DFT results

Calculations on rubidium indium iodide (RbInI₃) [P1̄, No. 2] with r2SCAN+rVV10 yield an atomic volume of 46 Å^3/atom.
With r2SCAN, we obtain for rhodium iridium boride (RhIrB) [Fdd2, No. 43] an E_form of -0.3 eV atom⁻¹.
With r2SCAN, we obtain for Y₂ScRuGa₃Ge₂ [Amm2, No. 38] a ρλ along the worst axis of 59.8 ×10⁻¹⁶ Ω m².
Calculations on MnTiTeO₆ [P3̄1c, No. 163] with r2SCAN+U yield a G-modulus of 57.8 GPa, an elastic modulus (E) of 151 GPa, a Poisson's coefficient ν of 0.31, a crystallographic density D_x of 5.15 g/cc, a B of 119 GPa and a universal anisotropic index of 0.64.
With r2SCAN shifted to the HSE06 gap, we obtain for Cu₃TaSe₃S [R3m, No. 160] a theoretical E_onset − E_g of 0.61 eV, a photon energy at which the direct absorption coefficient reaches 10 μm⁻¹ of 3.29 eV, an optical absorption coefficient for vertical transitions at a wavelength of 589 nm of 0.00 per μm and an ideal PCE at 0.5 μm absorber thickness (direct transitions only) of 2.6 %.
With r2SCAN, we obtain for manganese iron carbide (Mn₄FeC₂) [C2, No. 5] a Mn 3d partial density of states at the Fermi level per eV per Mn atom of 0.59, a Fe 3d partial density of states at the Fermi level per eV per Fe atom of 0.52 and a C 2p partial density of states at the Fermi level per eV per C atom of 0.14.
Calculations on the Sr-Mg-In compound SrMg₂In₉ [P4/mmm, No. 123] with r2SCAN yield a plasma energy of 6.48 eV, a Fermi-surface rms average of v_F of 9.75 ×10⁵ m/s, an electrical resistivity times electron MFP of 12.1 ×10⁻¹⁶ Ω m², a min. plasma freq. of 5.69 eV, a ħω_p (max) of 6.84 eV and a ρ_0λ along the best axis of 11.2 ×10⁻¹⁶ Ω m².
Calculations on strontium zinc germanide (SrZn₃Ge₂) [C2/m, No. 12] with r2SCAN yield a real part of the relative permittivity at 633 nm of 11 and an ε_2 at 633 nm of 26.
With r2SCAN+rVV10, we obtain for rubidium promethium actinium selenide (Rb₃Pm₂AcSe₆) [C2/m, No. 12] (remark: 4f levels left out) an E_hull of 6 meV per atom, a crystallographic density D_x of 5.21 g/cc and a ΔE_f with SOC of -2.036 eV atom⁻¹.
With r2SCAN, we obtain for strontium rhodium hydride (Sr₂RhH₅) [I4mm, No. 107] a mean atoms-in-molecules (AIM) basin volume for Sr of 19.4 Å^3, a mean atoms-in-molecules (AIM) basin volume for Rh of 24.0 Å^3 and a mean atoms-in-molecules (AIM) basin volume for H of 9.5 Å^3.
Calculations on the Pd-Pt-Ag compound Pd₃PtAg₃ [R3̄, No. 148] with r2SCAN yield a real part of the relative permittivity at 633 nm of -8.9 and an ε_2 at 633 nm of 20.
Calculations on thallium iron fluoride (Tl₂FeF₆) [P1̄, No. 2] with r2SCAN+U yield a local magnetic moment on Fe of 4.04 Bohr magnetons.